{"compound": "Cd2Zn5Se7", "space_group": "R3m", "system": "on the lattice of Cd2Zn5S7", "method": "r2SCAN meta-GGA", "average distance from each atom to its closest neighbor [Å]": 2.367, "average distance from the Se site to its 4 nearest neighbors [Å]": 2.399}
{"compound": "orthorhombic Zr4CN", "space_group": "Cmmm", "system": "+2% biaxial strain in (010), no Poisson relaxation", "method": "r2SCAN meta-GGA", "average distance from each atom to its closest neighbor [Å]": 2.310, "shortest Zr–X distance (X in the first shell) [Å]": 2.289, "distance from Zr to its farthest first-shell neighbor [Å]": 2.341}
{"compound": "wurtzite boron phosphide", "system": "+3% [11-20] uniaxial strain, lateral dimensions fixed", "method": "r2SCAN meta-GGA", "average distance from each atom to its closest neighbor [Å]": 1.964, "shortest P–X distance (X in the first shell) [Å]": 1.964, "distance from P to its farthest first-shell neighbor [Å]": 1.990}
{"compound": "Pt2Si", "space_group": "I4/mmm", "system": "+1.8% shear strain between [110] and [001]", "method": "r2SCAN meta-GGA", "average distance from each atom to its closest neighbor [Å]": 2.459, "shortest Pt–X distance (X in the first shell) [Å]": 2.459, "distance from Pt to its farthest first-shell neighbor [Å]": 2.983}